First-principles data

Within r²SCAN, an O atom (bonded to 2 In and 2 Ga; to 1 In and 2 Ga without the defect; 2.95 Å from the defect) at interstitial H (charge -1; as a hydroxyl; nearest metals In at 2.6 Å, Ga at 2.8 Å, In at 2.9 Å, Ga at 3.0 Å and In at 3.1 Å) in amorphous In-Ga-Zn oxide (In:Ga:Zn = 2:3:1) (remark: such values missed their lab check; a learned potential made the glass; metals trap two of the electrons, and in HSE06 such forms are almost never as stable as charge +1; includes a lasting rearrangement of the glass) is found to have a nuclear quadrupole coupling constant C_Q of ¹⁷O of 3.12 MHz and an asymmetry parameter η of the electric field gradient tensor of 0.40.

gaseous InMeF2 (name: difluoro(methyl)indium) was studied in binary-encounter-Bethe (BEB) theory on G0W0 levels//ωB97X-D3(BJ) (remark: not checked against measurements), where its rate coefficient for ionization by electron impact (Maxwell–Boltzmann distribution, k_BT_e = 2 eV) equals 7e-17 m³/s, its rate coefficient for ionization by electron impact (Maxwell–Boltzmann distribution, k_BT_e = 3 eV) equals 8.6e-16 m³/s, its rate coefficient for ionization by electron impact (Maxwell–Boltzmann distribution, k_BT_e = 5 eV) equals 7.5e-15 m³/s and its rate coefficient for ionization by electron impact (Maxwell–Boltzmann distribution, k_BT_e = 10 eV) equals 4.9e-14 m³/s.

Within PBEsol ΔSCF on r²SCAN+rVV10 geometries, a C atom (in C2H6N; bonded to 3 H and N; C-N 1.45 Å; one of 2 alike) of the adsorbed product of the step Hf(NMe2)3* → Hf(NMe2)2* + NMe2* (earlier: Hf(NMe2)4 dissociates at its bond to NMe2) on bare amorphous InGaZnO4 substrate (0.86 nm⁻² coverage) (remark: its lab check passed, but had no case like this; one small patch, and a learned potential made the glass; the product may have lower forms) is found to have a C 1s BE (vs. E_vac of the adsorbate-free surface, one-point calibration to experiment) of 290.88 eV.

Within r²SCAN, Mo3Si (trimolybdenum silicide) (space group Pm-3n) (Cr3Si prototype, fully relaxed shear in the (001)[110] slip system) is found to have a τ_true(γ = 1.4%) of 1.67 GPa, a τ_true(γ = 3.5%) of 4.17 GPa, a τ_true(γ = 7%) of 8.28 GPa, a τ_true(γ = 10.5%) of 12.2 GPa, a τ_true(γ = 14%) of 15.7 GPa and a τ_true(γ = 17.5%) of 18.5 GPa.

Within r²SCAN+rVV10, the removal of one surface atom as Al(g) on initially bare Al(100), after adsorbing 12.6 N per nm² (1.27 nm² cell) (remark: not checked against measurements; a rebuilt layer, which a real surface needn't reach; an upper bound) is found to have a lowest-energy removal cost among the sites examined, any ligands taken off the surface of 3.71 eV.

Within TASK on r²SCAN geometries, AlP (F-43m) with 6.25% of the P atoms replaced by Se (1.5×10²¹ cm⁻³) (periodic charge-neutral doping, pristine r2SCAN lattice constants, SOC not included) (remark: not checked against measurements) is found to have a carrier group velocity at the Fermi surface divided by that of the pristine host band, corrected for the array's zone folding of 1.05, an unfolded spectral weight at the Fermi wave vector kF of 89 %, a contribution of selenium orbitals to the band on the Fermi surface (FS) of 3.9 % and a contribution of the replaced host atom to the band at the Fermi surface before doping of 2.9 %.

Within HSE, a lithium–iron defect pair (LiGa–FeGa) in β-gallium(III) oxide (charge -1, spin 2, on the Ga site with 4 O at a mean 1.84 Å and the Ga site with 6 O at a mean 2.00 Å, about C1 symmetry, nucleus: O with 2 Ga at 1.86 to 1.94 Å and 1 Fe at 1.95 Å, 1.95 Å from the atom with the most spin) is found to have an isotropic part of the ¹⁷O hyperfine tensor of -16.8 MHz, an axial component of the ¹⁷O hyperfine tensor, (A∥ − A_iso)/2 of -2.97 MHz, a ¹⁷O quadrupole coupling constant of 4.63 MHz, a ηQ of 0.29, a Voronoi spin population of the atom of 0.137 electrons and an integrated s spin density inside the atomic PAW sphere of 0.008 electrons.

An antimony-for-silicon substitution (SbSi) in Si2N2O (disilicon dinitride oxide) (space group Cmc2_1) (net magnetization 0 μB (q = -1), 1 μB (q = -2)) was studied in HSE (remark: one charge is never the lowest (negative U); the same atoms are lower as another defect), where its ΔQ (-1/-2) equals 4.91 amu^½ Å and its maximum displacement of any atom between the q = -1 and q = -2 geometries equals 0.58 angstrom.

Within r²SCAN, a platinum-for-aluminum substitution (PtAl) in ordered In0.5Al0.5P (space group P-4m2) (remark: this charge state isn't settled) is found to have a nearest-neighbor Pt-P distance (charge state +1) of 2.31 angstrom, a platinum displacement from the lattice site in the +1 charge state of 0.21 angstrom, a nearest-neighbor Pt-P distance (charge state -1) of 2.36 angstrom and a platinum displacement from the lattice site in the -1 charge state of 0.01 angstrom.

An In atom (with a share of the trapped electrons; neighbours O at 2.17, 2.20, 2.23 and 2.37 Å; nearest metal In at 2.81 Å; 2.63 Å from the defect) at interstitial H (charge -1; as a hydroxyl; nearest metals In at 2.6 Å, In at 2.6 Å, In at 2.7 Å, Ga at 3.1 Å and In at 3.1 Å) in a-InGaZnO (In:Ga:Zn = 4:1:1) was studied in r²SCAN (remark: not checked against measurements; a learned potential made the glass; metals trap two of the electrons, and in HSE06 such forms are almost never as stable as charge +1; includes a lasting rearrangement of the glass; without the cell's charged background, about 0.2 eV higher per unit of positive charge; with the core hole its sign may differ), where its initial-state indium 1s core-electron binding energy minus its mean value in the film without defects equals 0.88 eV and its In 1s binding energy shift in the initial-state approximation, relative to the same atom without the defect equals 0.98 eV.

a rearranged form of fluorinated α-Al2O3(1-102), with terminal F and bridging F, after adsorbing 3.3 HF per nm² (1.22 nm² supercell) was studied in HSE06//r²SCAN+rVV10 (remark: a rebuilt layer, which a real surface needn't reach), where its vacuum-level shift ΔE_vac from the unmodified surface, with the slab-interior potential as reference equals 0.78 eV.

A free-standing 0.4 nm thick (111) film of Ni (space group Fm-3m) (2 atomic layers, 300 K, current along [1-21]) was studied in GGA-PBEsol (remark: not checked against measurements), where its G_ball/W equals 8.39 G₀/nm, its ballistic conductance per unit area equals 1.63 ×10¹⁵ S/m², its ballistic conductance per unit area normalised by its bulk value equals 0.857, its bulk-normalized conductivity (CRTA, same τ as bulk) equals 0.962 and its majority-spin fraction of the ballistic conductance equals 33 %.